Within r2SCAN+rVV10, a Mg atom (in C5H5Mg; bonded to 5 C, and to 2 O of the surface) of the adsorbed product of the step O-H* + MgCp2 → O-Mg(C5H5)* + CpH on Ge(100)(2×1) with 0.5 ML OH and 0.5 ML H paired on each dimer, with OH confined to one side of the row (surface coverage 0.78 nm⁻²) (remark: the product may have lower forms) is found to have a minimum bond distance r$_{min}$(Mg–C) of 2.33 Å, a longest Mg–C bond length of 2.39 Å, a shortest Mg–O bond length to the surface of 1.88 Å, a length of the longest bond from magnesium to surface oxygen of 2.04 Å and a perpendicular height above the outermost heavy atom of the adsorbate-free substrate of 0.9 Å.
tetragonal P42/nmc Hf$_{0.5}$Zr$_{0.5}$O$_2$ with Ba substituting 3.12% of the cation sites and charge-compensating vacancies on 1.56% of the O sites (on a (111) polar-phase template at -3% epitaxial strain, in its own energetically favored orientation, one Zr$_{16}$Hf$_{15}$BaO$_{63}$ quasirandom configuration) was studied in HSE06 on r2SCAN+rVV10 geometries (remark: the same calculation in r2SCAN+rVV10 missed its lab check; the tetragonal cell is distorted, and is tetragonal only on average), where its total energy difference with respect to the Pca2_1 ferroelectric film equals -47.5 meV per formula unit.
Within HSE06 hybrid DFT, a calcium atom occupying a carbon lattice site ($\mathrm{Ca_{C}}$) in 4H-silicon carbide [P6$_3$mc, hexagonal] (4H polytype, hexagonal C site, charge state +2, Ca relaxed off-center) (remark: rough, as its electronic state depends on the k-points) is found to have an interatomic distance from Ca to its 3rd nearest Si among the neighbours of Ca and of its original site of 2.66 Å, a radial force constant for the 3rd shortest Ca–Si contact (counting Si atoms neighbouring Ca or its unrelaxed site) of 7.1 eV/Å², a d(Ca–Si) for the 4th closest Si atom among the neighbours of Ca and of its initial site of 2.76 Å and a Ca–Si stretching force constant for the 4th nearest Si among the neighbors of Ca and of its initial site of 5.8 eV/Å².
A Zn atom (bonded to 3 O; to 5 O without the defect; 3.62 Å from the defect) at an O vacancy (charge +2; the missing O was bonded to 2 Ga and 1 Zn; nearest metals Zn at 2.3 Å, Ga at 2.9 Å, Ga at 2.9 Å, Zn at 3.0 Å and Zn at 3.2 Å) in a-Ga-Zn-O (cation ratio Ga:Zn = 1:5) was studied in r2SCAN meta-GGA (remark: not checked against measurements; a learned potential made the glass; includes a lasting rearrangement of the glass; without the cell's charged background, about 0.2 eV higher per unit of positive charge; with the core hole its sign may differ), where its initial-state chemical shift of the Zn 1s binding energy from its mean in the defect-free film equals 0.97 eV and its Zn 1s BE shift (initial state only, same atom, defective minus pristine) equals 0.68 eV.
Within PBEsol ΔSCF on r2SCAN+rVV10 geometries, a Co atom (bonded to 4 C and Co, and to Ru and Al of the surface) of intact adsorbed dicobalt hexacarbonyl tert-butylacetylene on bare RuAl(110) surface (surface coverage 1.00 nm⁻²) (remark: its lab check passed, but had no case like this; partly dissociated, with a bond stretched by over 18%; its calibration, in a metal, may not carry over; at best metastable, as a reacted form is lower; less sure for a transition metal in a compound) is found to have a Co 2p3/2 binding energy (referenced to the Fermi level, calibrated to one measured line) of 778.72 eV.
Interstitial H (charge -1; 0.4 Å into the amorphous SiO2 from the interface; nearest its centre are H at 0.0 Å, Zr at 1.8 Å and O at 2.6 Å) in a stack of amorphous ZrO$_2$ on an amorphous SiO$_2$ substrate was studied in PBEsol on HSE06 geometries (remark: atoms' shifts narrowly missed their lab check; one small model of the interface; includes a wider rearrangement of the stack), where its defect-induced initial-state ΔE$_B$(Zr 3d) for one atom at a distance of 1.8 Å from the defect center equals -0.40 eV, its initial-state O 1s BE shift due to the defect for the atom with the 3rd highest of 3 distinct values 2.6 Å from its center equals -0.36 eV, its defect-induced O 1s XPS binding energy shift in the initial-state approximation for an atom located 2.6 Å from the center of the defect, ranked 2nd of the 3 types there in descending order of value equals -0.07 eV, its initial-state contribution to the defect-induced O 1s binding-energy shift ΔE$_B$ of an individual atom 2.6 Å from the defect center (algebraically largest of 3 distinct shifts at that distance) equals 0.47 eV, its defect-induced initial-state ΔE$_B$(O 1s) for one atom at a distance of 2.8 Å from the defect center equals -0.25 eV and its defect-induced initial-state ΔE$_B$(O 1s) for one atom at a distance of 2.9 Å from the defect center equals 0.31 eV.
the ZrSSe/SnS$_2$ heterobilayer (ZrSSe on top, Se-Zr-S from the bottom) with the top layer slid 5/6 of the long cell diagonal from AbC CaB stacking (site labels read bottom to top with capitals for anions, layers strained to one common lattice, AbC AbC stacking at 1/3) was studied in r2SCAN+rVV10 (remark: not checked against measurements), where its total energy relative to the AbC AbC-stacked bilayer equals 54.14 meV per unit cell, its interlayer distance between facing atomic planes equals 3.471 Å and its potential step (top vacuum minus bottom vacuum) equals -6.9 mV.
Within r2SCAN+rVV10, the removal of one surface atom as H2O(g) on rearranged OH-bearing amorphous SiO$_2$ surface at an adsorbed HF coverage of 5.5 nm⁻² (surface area of 1.45 nm² per cell) (remark: not checked against measurements; a rebuilt layer, which a real surface needn't reach; an upper bound; one patch of a glass that a learned potential made) is found to have a ΔE$_{removal}$ at the most favorable site found, with any ligands drawn from the surface of 0.64 eV.
Within r2SCAN+rVV10, the reaction Si-H + H2S → Si-SH + H2 of one molecule with one Si-H bond in hydrogenated a-Si containing 10 atomic percent hydrogen (represented by H$_{12}$Si$_{108}$) (at one 1.49 Å bond picked as typical, with the attacked Si bonded to 2 H and 2 Si, and the leaving H to 1 Si, in the product) (remark: a learned potential made the glass) is found to have a distance of the molecule's sulfur atom from the attacked silicon atom of 2.15 Å.
Within transition-state theory on r2SCAN+rVV10, the reaction SiH4(g) → SiH3* + H* (dissociative adsorption; SiH3 goes to the Ga atom and H to the Sb atom) at two bonded surface atoms (bare Ga and bare Sb) on clean GaSb(110) (1.58 nm² cell) (remark: this method missed its lab check on barriers) is found to have a log10 of the reaction rate per free site in s⁻¹ from the gas at 1 Torr and 400 °C of -2.6, a log10 of the reaction rate per free site in s⁻¹ from the gas at 1 Torr and 550 °C of -1.4, a log10 of the reaction rate per free site in s⁻¹ from the gas at 1 Torr and 700 °C of -0.6, a log10 k$_{ads}$→TS (k in s⁻¹) at 400 °C of 4.2, a log10 k$_{ads}$→TS (k in s⁻¹) at 550 °C of 5.6 and a log10 k$_{ads}$→TS (k in s⁻¹) at 700 °C of 6.7.
Within HSE06 hybrid DFT, an O dangling bond (backed by one Si) with added F near the interface of SiO2 on Si(001) (model 2) (3.8 Å deep in a-SiO$_2$, measured from interface 2) (remark: one site in one model; its depth differs with its charge; the site was built around H, so may be tight; a lower structure may be missing; the passivant doesn't stay bonded at the defect; the defect moves or rebonds away from this site; not checked against measurements) is found to have an energy released on binding a free F atom, with the defect in charge state -1 both before and after of 2.69 eV, a binding energy relative to an isolated F atom with the Fermi level at the Si valence band maximum (positive = bound) of 2.69 eV, a BE relative to gas-phase atomic F (E$_F$ = (E$_C$ + E$_V$)/2 of Si, positive = favorable binding) of 2.69 eV and a binding energy E$_b$ with respect to a free F atom (E$_F$ at the Si CBM, E$_b$ > 0 if bound) of 2.69 eV.
Within r2SCAN meta-GGA, N on O's site next to Zn on Sn's site in rutile SnO2 [P42/mnm] (charge +2, C1 symmetry, atom: the defect's N, with 2 O and 1 Zn as neighbours) is found to have a largest principal self-force constant with all other atoms frozen of 34.5 eV/Å², a self-force constant along the middle principal axis with the rest of the lattice frozen of 22.8 eV/Å² and a self-force constant along the softest principal axis with the rest of the lattice frozen of 6.05 eV/Å².